Task: estimate the r²SCAN result for ZnCdHg2Te4 (P-42m).
Answer: hole eff. mass (directional harmonic avg.) 0.087 mₑ and alloy formation enthalpy from the P-43m parent compounds ZnHg3Te4 and ZnCd3Te4 1.602 meV/atom

Task: estimate the PBEsol result for monoclinic Li2Pb2S3 (C2/m, no. 12).
Answer: hole eff. mass (directional harmonic avg.) 0.617 mₑ, Hill shear modulus 18.60 GPa, VRH-averaged elastic modulus E 45.96 GPa, maximum zone-centre vibrational frequency of the computational cell 404.6 cm-1, Poisson's ratio ν_H in the Hill approximation 0.236 and longitudinal sound velocity v_l (polycrystalline) 3.095 km/s

Task: estimate the r2SCAN+D3(BJ) result for tetragonal MgZn2Se3 (I-4m2, no. 119).
Answer: hole eff. mass (directional harmonic avg.) 0.372 mₑ

Task: estimate the HLE16 result for a free-standing 2D crystal of hexagonal Ga2TeSe (P63mc, no. 186) (1 layer thick).
Answer: hole eff. mass (directional harmonic avg.) 2.781 mₑ

Q: What does r²SCAN give for In3GaAl3N7 (Cm) (remark: doubtful)?
A: The hole eff. mass (directional harmonic avg.) is 0.857 mₑ.

Task: estimate the optPBE-vdW result for tetragonal LaCrCl5F (I4mm, no. 107) (remark: doubtful).
Answer: hole eff. mass (directional harmonic avg.) 3.398 mₑ

Q: What does OFR2 give for GaNbO4 (P2/c) (remark: doubtful)?
A: The hole eff. mass (directional harmonic avg.) is 2.117 mₑ.

Task: estimate the HSE06 result for rhombohedral CsRb2K2LiBi2 (R-3m, no. 166).
Answer: hole eff. mass (directional harmonic avg.) 0.844 mₑ, Hill shear modulus 5.06 GPa, VRH-averaged elastic modulus E 13.22 GPa, single-crystal elastic constant C11 24.93 GPa, single-crystal elastic constant C12 7.95 GPa and single-crystal elastic constant C13 3.14 GPa